DFT results

C15 Ru2La
functional: r²SCAN+D3
spin moment of La: 0.03 μB
spin moment of Ru: 0.17 μB

La5Ge3 (space group P6_3/mcm)
functional: SCAN
spin moment of La: 0.32 μB